DFT results

activated complex through which NbH2F3 and AlH3 exchange ligands in the gas phase to form NbH3F2 and AlH2F, singlet-state reaction / ωB97X-D3(BJ) / Al-F distance (forming bond) 2.34 Å / Al-F Mayer bond order (forming bond) 0.19
[Co(C10H13N2O8)(H2O)]⁻(aq), distorted octahedral, quartet, ligand bound by 2 amine N and 3 carboxyl O, protonated at carboxyl O; ligand, in any protonation state: ethylenediaminetetraacetate / ωB97M-V/SMD//B3LYP-D4 with no outer waters / intrinsic atomic orbital charge on Co 1.36 e / intrinsic atomic orbital charge on the ethylenediaminetetraacetate ligand -2.39 e / intrinsic atomic orbital charge on the water ligand 0.03 e / intrinsic atomic orbital charge on the most positive H 0.435 e / spin population on Co 2.76
bare Ge(100) showing the p(2×2) buckled-dimer structure, reaction WF5* → WF4* + F* (further dissociation; following WF6 → WF5* + F*; the grafted W is bonded to one Ge of the surface), surface supercell of 1.28 nm² / rev-vdW-DF2//r²SCAN+rVV10 (remark: not checked against measurements) / activation barrier 0.53 eV / reverse barrier 0.40 eV
zinc-blende Ge0.5Si0.5, Bi on the Si site (BiSi), ordered host, defect in charge state +1 / HSE06 (partly with r²SCAN force constants) + T-matrix (remark: not checked against measurements; from a small supercell, whose images affect the defect strongly; the real, disordered material conducts heat much less well) / lowest resonant phonon-scattering frequency (sharp or broad, from the scattering phase shifts) 1.8 THz
tungsten monocarbide (P-6m2, hexagonal), Fe on the W site (FeW), chemical potentials bounded by the elemental phases or spontaneous vacancy formation, competing compounds not considered / PBEsol on r²SCAN geometries (remark: not checked against measurements) / solution energy (W-rich, Fe from bulk Fe) 1.92 eV / solution energy (C-rich, Fe from bulk Fe) 1.43 eV
a-InGaZnO (In:Ga:Zn = 1:3:2), Zn atom (bonded to 4 O; 3.36 Å from the defect) at interstitial H (charge -1; as H on metal; nearest metals Ga at 1.8 Å, In at 1.9 Å, Ga at 3.1 Å, Ga at 3.3 Å and Ga at 3.3 Å) / LAK on r²SCAN geometries (remark: such values missed their lab check; a learned potential made the glass; usually not the lowest form at this charge; includes a lasting rearrangement of the glass) / quadrupole coupling C_Q of ⁶⁷Zn 33.2 MHz
reaction CO* → C* + O* on Al-terminated NiAl(100) / optB88-vdW//rev-vdW-DF2 (remark: not checked against measurements) / reaction energy (each species adsorbed separately) -1.84 eV
Al2O3 on (0001)-oriented SiC (4H polytype), O atom (bonded to 1 H at 0.96 Å and 2 Al at 1.82 to 1.98 Å; bonded to the added H; 3.2 Å into the amorphous Al2O3 from the interface at the Si face (0001) of 4H-SiC) at interstitial H (charge +1; 4.0 Å into the amorphous Al2O3 from the interface at the Si face (0001) of 4H-SiC) in a stack / PBEsol ΔSCF on HSE06 geometries (remark: atoms' shifts narrowly missed their lab check; one small model of the interface) / core-level O 1s binding-energy shift (relative to the same atom without the defect) 3.33 eV / initial-state part of the O 1s shift (relative to the same atom without the defect) 2.66 eV / final-state (screening) part of the O 1s shift (relative to the same atom without the defect) 0.67 eV
the reaction HCl* → Cl* + H* on Al/Rh-terminated RhAl(110) precovered with 6.9 Cl per nm², 1.01 nm² cell / RPBE//rev-vdW-DF2 / reverse activation barrier from the separately adsorbed products 1.10 eV
lithium fluoride (Fm-3m, cubic), stretched along [111], otherwise unconstrained / r²SCAN (remark: past the first instability in r2SCAN) / strain energy (at 47.5% tensile strain) 612.6 meV/atom / strain energy (at 50% tensile strain) 664.3 meV/atom / strain energy (at 52.5% tensile strain) 716.5 meV/atom / strain energy (at 55% tensile strain) 769.1 meV/atom / strain energy (at 57.5% tensile strain) 821.8 meV/atom
dissociation of adsorbed CH3CH(CH3)O into adsorbed CH3C(CH3)O and H on Si/Ti-terminated C54 TiSi2(131) (a < b < c setting) / harmonic transition-state theory on RPBE//rev-vdW-DF2 / log10 of the forward rate constant in s⁻¹ (200 °C) 1.3 / log10 of the forward rate constant in s⁻¹ (300 °C) 3.4 / log10 of the forward rate constant in s⁻¹ (400 °C) 4.8 / log10 of the backward rate constant in s⁻¹ (300 °C, per site at unit coverages) 10.1
Ta3N5 (Cmcm), B on N's site, on the 4c site with 4 Ta neighbours at a mean 2.14 Å, with the pure elements as reservoirs / HSE06 (remark: a lower state may be missing; not checked against measurements) / formation energy with Fermi level at valence band top (charge +4) -4.50 eV